Simulation summary

Q: What does PET-OMat-S (machine-learned potential) give for a neutral Sc vacancy (V_Sc) in ordered Sc0.75In0.25N (space group Pm-3m, cubic) (32-atom cell, chemical potentials of the pure elements)?
A: The formation energy E_f is 8.56 eV.

Q: What does PBE give for a neutral Ga vacancy (V_Ga) (site 2 of 2) in ordered In0.2Ga0.4Al0.4N (space group Cm, monoclinic) (30-atom cell, chemical potentials of the pure elements) (remark: doubtful: it includes the strain energy of another functional's geometry)?
A: The formation energy E_f is 6.78 eV.